Simulation summary

SnC6 (space group P6/mmm) | GGA-PBE | DOS within ~0.2 eV of EF: 0.251 states/eV per atom
orthorhombic Al2AsBP2 (space group Imm2) | GGA-PBEsol | εs: 11
tetragonal CoNO2Sr (space group P4/mmm), +1.6% uniaxial deformation along [110] | PET-OMat-S (machine-learned potential) | average volume per atom: 12 A^3/atom
tetragonal nickel (space group I4/mmm) | GGA-PBE | cell parameter a: 2.488 Å | lattice parameter c: 3.500 Å | mass density: 8.997 g/cm^3 | mean distance to the closest neighbouring atom: 2.482 Å; vs experiment: Ni (fcc, Fm-3m): density = 8.8 g/cm³ (293 K)
VPb3 (space group Pm-3n) | SevenNet-0 (machine-learned potential) (remark: without LO-TO splitting) | highest Γ-point phonon frequency: 144 cm^-1
trigonal Al2AsGaP2 (space group P3m1) | GGA-PBEsol | mass density: 3.411 g/cm^3 | mean distance to the closest neighbouring atom: 2.377 Å | cell parameter a: 3.909 Å | lattice parameter c: 9.588 Å | average distance from the Al site to its 4 nearest neighbors: 2.403 Å
orthorhombic As4Fe3Na4Zn (space group Pmm2), uniaxial [100] strain of +1%, laterally clamped | GGA-PBE | magnetic moment: 0.7 μB per atom
W3Fe2C (space group P4132) | GGA-PBE | cell parameter a: 6.749 Å
rhombohedral BiFeO3 (space group R3c) | GGA-PBEsol | cell parameter a: 5.544 Å | lattice parameter c: 13.66 Å | mass density: 8.575 g/cm^3 | mean distance to the closest neighbouring atom: 2.012 Å | minimum first-shell coordination distance d_min of Fe: 1.936 Å | maximum distance from Fe to its first-shell neighbors: 2.108 Å; vs experiment: a = 5.578, c = 13.862 Å (rhombohedral, powder, XRD Rietveld), density = 8.4 g/cm³
monoclinic ordered In0.5Ga0.5Se0.5Te0.5 (space group Cm), (100) biaxial strain, ε = -0.75% | LDA | calculated bandgap: 0.2 eV
monoclinic ordered In0.5Ga0.5P0.625As0.375 (space group Cm), +0.8% uniaxial deformation along [010] | HSE | calculated bandgap: 1.0 eV
monoclinic AlAsCr2 (space group P21) | rSCAN | magnetic moment: 0.8 μB per atom
tetragonal bismuth(III) oxybromide, uniaxial [100] strain of +1.5%, laterally clamped | r2SCAN+D3(BJ) (remark: without LO-TO splitting) | highest Γ-point phonon frequency: 467 cm^-1
rock-salt NaBr (space group Fm-3m), at 4.5 GPa | LDA+SOC | electron effective mass: 0.28 m_0
Zn4Te3S (space group Cm), P1 order with 46% unlike pairs | PW91 | total-energy difference E − E(ordered Cm): -9.361 meV/atom
trigonal C2SiTi (space group P3m1), (0001) biaxial strain, ε = +0.75% | RPBE | calculated smallest direct gap: 1.086 eV
tetragonal FeMnO6Sr2 (space group P4/mmm) | GGA-PBE | magnetic moment: 0.7 μB per atom
In3GaSe2S2 (space group P3m1), -1.5% biaxial strain in the (0001) plane | PBE+D3(BJ) | calculated bandgap: 0.9 eV
monoclinic BrClPd (space group Cc) | GGA-PBE (remark: doubtful: it includes the strain energy of another functional's geometry) | formation energy per atom: -0.4 eV/atom
monoclinic ordered TiTa0.5Nb0.5N2 (space group P2/m) | r2SCAN+rVV10 | average volume per atom: 10 A^3/atom
1T-hafnium(IV) sulfide (space group P-3m1) | PET-MAD-S 1.6+D3(BJ) (machine-learned potential) | average volume per atom: 22 A^3/atom
rhombohedral ordered In0.5Ga0.5S0.25Se0.75 (space group R3m) | PET-OMAD-S+D3(BJ) (machine-learned potential) | compression modulus: 38 GPa
orthorhombic ordered GaP0.5As0.5 (space group Pmn21) | GFN1-xTB (tight binding) | average volume per atom: 23 A^3/atom
monoclinic ordered MoS1.25Se0.75 (space group Pm), Pm atomic arrangement with 50% mixed pairs | rVV10 (remark: doubtful: it includes the strain energy of another functional's geometry) | formation energy per atom: -0.8 eV/atom